Simulation summary

At the r²SCAN level, Na3LiH4 (Pm-3m, No. 221) shows a me* of 0.63 m0.
According to PBEsol, AgBiO2 (R-3m, No. 166) has a me* of 0.41 m0.